## Ti₄MoIr₅(101) slab (P4/mmm, no. 123), 8.5 Å thick
HSE06 results
calculated band gap: 0.00 eV

## MgZn₃O₄(010) slab (P2₁/m, no. 11), 7.5 Å thick
r²SCAN+D3(BJ) results
electron affinity: 4.19 eV

## AuRhGeSeS₃ (C2/m, no. 12)
PBEsol results
formation energy from the elements: -0.38 eV per atom

## Na₃Tl₂Br₅ (C2/m, no. 12)
PET-MAD-S 1.6 (machine-learned potential) results
compression modulus: 19 GPa